Calculations on an Au<sub>2</sub>NiMg<sub>4</sub>(10-10) slab (R-3m, No. 166) (6.4 Å thick layer) with HSE06 (remark: doubtful: it includes the strain energy of another functional's geometry) yield a surface energy γ of 1.09 J/m^2.
Calculations on BiPd<sub>4</sub>InSb<sub>2</sub> (Imm2, No. 44) with PBEsol yield a polycrystalline P-wave velocity of 3.855 km/s, an aggregate shear-wave velocity V<sub>S</sub> of 1.589 km/s and an elastic-constant Debye temperature T<sub>D</sub> of 195.8 K.
Calculations on Al<sub>5</sub>Cu<sub>2</sub>CoRu (Imm2, No. 44) with MS-PBEl yield an electronic DOS in a window of about ±0.2 eV centered on the Fermi energy of 0.461 states/eV per atom, a degree of spin polarisation around E<sub>F</sub> of 17.08 % and a largest local magnetic moment (spin contribution) of 1.624 μB.
Calculations on BaCuCrAs2 (I-4m2) with WC yield an electronic DOS in a window of about ±0.2 eV centered on the Fermi energy of 0.439 states/eV per atom, a degree of spin polarisation around E<sub>F</sub> of 95.10 % and a largest local magnetic moment (spin contribution) of 3.138 μB.
Calculations on substitutional lead on the gold site in Au<sub>3</sub>K<sub>3</sub>As<sub>2</sub> (R-3m, No. 166) (on 1 of 12 sublattice sites) with MACE-MPA-0 (machine-learned potential) yield an energy of substitution of 1.07 eV.
Calculations on substitutional rhenium on the silicon site in thortveitite-type Lu<sub>2</sub>Si<sub>2</sub>O<sub>7</sub> (on 1 of 6 sublattice sites) with optB88-vdW yield a net spin magnetisation per cell of 1 μB and a largest local magnetic moment (spin contribution) of 0.777 μB.
Calculations on a (110) film of TiPt (about 8 Å thick, with Ni for the outermost Pt) with PBEsol yield an electronic DOS in a window of about ±0.2 eV centered on the Fermi energy of 0.974 states/eV per atom.
With SOGGA, we obtain for Hg substituting for Au in Au2Cu13 (P-1) (1 in 4) an electronic DOS in a window of about ±0.4 eV centered on the Fermi energy of 0.302 states/eV per atom.
With r²SCAN+rVV10, we obtain for substitutional strontium on the calcium site in AlGa<sub>2</sub>InIrCa (Pmma, No. 51) (on 1 of 4 sublattice sites) an electronic DOS in a window of about ±0.4 eV centered on the Fermi energy of 0.250 states/eV per atom.
Calculations on a neutral arsenic monovacancy in Au<sub>2</sub>Ba<sub>4</sub>AsP (P2/m, No. 10) (32-atom supercell) with HSE06 (remark: doubtful: the moment doesn't fit the electron count, so bands are partly filled on this k-mesh) yield a computed largest E<sub>g</sub> near the Fermi energy of 0.517 eV, a computed energy separation between the highest filled and lowest empty states of 0.000 eV, a net spin magnetisation per cell of 0.500 μB and a largest local magnetic moment (spin contribution) of 0.005 μB.
Calculations on Cu<sub>4</sub>Co<sub>3</sub> (R3m, No. 160) with PBEsol (remark: without LO-TO splitting) yield a top zone-centre optical mode of 310 cm⁻¹.
With rVV10, we obtain for Cl substituting for Se (next to 1 Mo and 2 V) in MoVSe4 (Pmma) (12.5% Cl) an electronic DOS in a window of about ±0.4 eV centered on the Fermi energy of 0.407 states/eV per atom, a net spin magnetisation per cell of 0.000 μB and a largest local magnetic moment (spin contribution) of 0.000 μB.
Calculations on an IrMgP(010) slab (P2<sub>1</sub>/c, No. 14) (7.7 Å thick layer) with r2SCAN yield an average distance from each atom to its closest neighbor of 2.407 angstrom, a film thickness t from the outermost nuclear positions of 6.466 angstrom and a shortest nearest-neighbor distance of 2.254 angstrom.
Calculations on GaAl<sub>5</sub>Mn<sub>2</sub> (Cmmm, No. 65) with PBEsol+DMFT yield a largest paramagnetic-state d-shell local moment at long times of 1.834 μB and a maximum equal-time d-shell moment of 2.486 μB.
Calculations on substitutional rhodium on the cobalt site in CoCr<sub>2</sub> (I4/mmm, No. 139) (on 1 of 9 sublattice sites) with PET-OMat-S (machine-learned potential) yield an energy of substitution of 0.15 eV.
Calculations on Mo<sub>2</sub>Ti<sub>2</sub>S<sub>7</sub>Te (P3m1, No. 156) with rVV10 yield an electronic DOS in a window of about ±0.4 eV centered on the Fermi energy of 0.378 states/eV per atom, a degree of spin polarisation around E<sub>F</sub> of 14.25 % and a largest local magnetic moment (spin contribution) of 0.430 μB.